First-principles data

PBEsol gives titanium aluminide (TiAl) (P4/nmm) (superlattice with 2/2 periodicity) a c-axis resistivity–mean free path product of 11.94 10⁻¹⁶ Ω m². PBEsol gives IrPt (R-3m) (superlattice with 1/1 periodicity) a c-axis resistivity–mean free path product of 3.896 10⁻¹⁶ Ω m². PBE gives L10 AgPd (superlattice with 1/1 periodicity) a c-axis resistivity–mean free path product of 12.56 10⁻¹⁶ Ω m². PBEsol predicts that RuOs (P-6m2) (superlattice with 1/1 periodicity) has a c-axis resistivity–mean free path product of 4.117 10⁻¹⁶ Ω m². PBEsol gives VCr (P4/nmm) (superlattice with 2/2 periodicity) a c-axis resistivity–mean free path product of 6.116 10⁻¹⁶ Ω m². PBEsol predicts that LiAg (R-3m) (superlattice with 2/2 periodicity) has a c-axis resistivity–mean free path product of 17.85 10⁻¹⁶ Ω m².